{"compound": "Ca2BN", "space_group": "C2/m", "system": "neutral V_Ca (3-fold site), 24-atom cell", "method": "PBEsol", "electronic DOS in a window of about ±0.4 eV centered on the Fermi energy [states/eV per atom]": 0.336}
{"compound": "CoRuP2", "space_group": "P21/m", "system": "neutral P-on-Ru antisite, 32-atom cell", "method": "SOGGA", "electronic DOS in a window of about ±0.4 eV centered on the Fermi energy [states/eV per atom]": 0.495}
{"compound": "AsS2", "space_group": "P-3m1", "method": "r²SCAN+rVV10", "electronic DOS in a window of about ±0.4 eV centered on the Fermi energy [states/eV per atom]": 0.425}
{"compound": "NbIr3", "space_group": "Pm-3m", "system": "Re substituting for Nb, 1 in 8", "method": "LDA", "electronic DOS in a window of about ±0.4 eV centered on the Fermi energy [states/eV per atom]": 0.483}
{"compound": "MnFe6Co7", "space_group": "P2/m", "system": "Ag_Fe (site 1 of 3), 16.7% Ag", "method": "r2SCAN", "electronic DOS in a window of about ±0.4 eV centered on the Fermi energy [states/eV per atom]": 0.554, "DOS spin polarization near E_F [%]": -48.75, "net spin magnetic moment per cell [μB]": 30.02, "largest atomic spin magnetic moment [μB]": 3.333}
{"compound": "Hf2Mn3Ga", "space_group": "P63/mmc", "method": "r²SCAN+SOC", "electronic DOS in a window of about ±0.4 eV centered on the Fermi energy [states/eV per atom]": 0.844}
{"compound": "PdAu2Cu4Sn5", "space_group": "P3m1", "method": "HSE06", "electronic DOS in a window of about ±0.4 eV centered on the Fermi energy [states/eV per atom]": 0.341}
{"compound": "IrGe4", "space_group": "P3121", "system": "Be_Ir, 1 in 6", "method": "HSE06", "electronic DOS in a window of about ±0.4 eV centered on the Fermi energy [states/eV per atom]": 0.222}
{"compound": "W3MoGeSi7", "space_group": "Imm2", "system": "neutral W_Si (site 1 of 5), 36-atom cell", "method": "r²SCAN+SOC", "electronic DOS in a window of about ±0.4 eV centered on the Fermi energy [states/eV per atom]": 0.263}
{"compound": "PdPt11Te6", "space_group": "P1", "system": "close pair", "method": "optB88-vdW", "electronic DOS in a window of about ±0.4 eV centered on the Fermi energy [states/eV per atom]": 0.464}
{"compound": "TiNbSi2As2", "space_group": "P4mm", "system": "Mn substituting for Ti, 1 in 4", "method": "PBEsol+SOC", "electronic DOS in a window of about ±0.4 eV centered on the Fermi energy [states/eV per atom]": 0.338, "net spin magnetic moment per cell [μB]": 1.399, "largest atomic spin magnetic moment [μB]": 1.740, "largest absolute orbital contribution to an atom's magnetic moment [μB]": 0.032}
{"compound": "NbV2", "space_group": "Fd-3m", "system": "neutral Nb_V, 24-atom cell", "method": "PBEsol", "electronic DOS in a window of about ±0.4 eV centered on the Fermi energy [states/eV per atom]": 1.156}
{"compound": "Ni5Al", "space_group": "Pmmn", "method": "PBEsol", "electronic DOS in a window of about ±0.4 eV centered on the Fermi energy [states/eV per atom]": 1.322, "DOS spin polarization near E_F [%]": -24.99, "isotropic shear modulus μ (Hill approximation) [GPa]": 92.68, "Young's modulus E in the Hill approximation [GPa]": 242.8, "largest atomic spin magnetic moment [μB]": 0.266, "Poisson's ratio (Voigt–Reuss–Hill average)": 0.310}
{"compound": "AsTe", "space_group": "Fm-3m", "method": "HISS", "electronic DOS in a window of about ±0.4 eV centered on the Fermi energy [states/eV per atom]": 0.432}
{"compound": "La2CuO4", "space_group": "Cmce", "system": "S substituting for O (6-fold site), 1 in 16", "method": "MVS", "electronic DOS in a window of about ±0.4 eV centered on the Fermi energy [states/eV per atom]": 0.146}
{"compound": "Au2Ag", "space_group": "Cmcm", "system": "neutral Ag_i, 36-atom cell", "method": "r²SCAN+D3(BJ)-ATM", "remark": "doubtful", "electronic DOS in a window of about ±0.4 eV centered on the Fermi energy [states/eV per atom]": 0.252}
{"compound": "Y2Rh3Au", "space_group": "R-3m", "method": "SG4", "electronic DOS in a window of about ±0.4 eV centered on the Fermi energy [states/eV per atom]": 0.817}
{"compound": "CaIrCoSi2", "space_group": "I-4m2", "system": "neutral O_i, 25-atom cell", "method": "PBEsol", "electronic DOS in a window of about ±0.4 eV centered on the Fermi energy [states/eV per atom]": 0.391}
{"compound": "tau-Co23B6", "system": "Sb_Co (next to 3 B), 1 in 23", "method": "r2SCAN", "electronic DOS in a window of about ±0.4 eV centered on the Fermi energy [states/eV per atom]": 0.843, "DOS spin polarization near E_F [%]": -63.14, "net spin magnetic moment per cell [μB]": 33.83, "largest atomic spin magnetic moment [μB]": 2.293}
{"compound": "BaPt4Al6", "space_group": "P-6m2", "system": "neutral V_Al (11-fold site), 33-atom cell", "method": "MS1", "electronic DOS in a window of about ±0.4 eV centered on the Fermi energy [states/eV per atom]": 0.381}
{"compound": "W2Sn2S7Se", "space_group": "Cm", "method": "HISS", "electronic DOS in a window of about ±0.4 eV centered on the Fermi energy [states/eV per atom]": 0.199}
{"compound": "Y5BSe4", "space_group": "I4/m", "system": "In_Y (next to 2 B and 4 Se), 1 in 15", "method": "r²SCAN+SOC", "electronic DOS in a window of about ±0.4 eV centered on the Fermi energy [states/eV per atom]": 0.376}
{"compound": "CrN", "space_group": "I4/m", "system": "W_Cr, 1 in 12", "method": "r2SCAN", "electronic DOS in a window of about ±0.4 eV centered on the Fermi energy [states/eV per atom]": 0.680}
{"compound": "CuAl2O4", "space_group": "I41/amd", "method": "LDA", "electronic DOS in a window of about ±0.4 eV centered on the Fermi energy [states/eV per atom]": 0.719, "largest atomic spin magnetic moment [μB]": 0.000}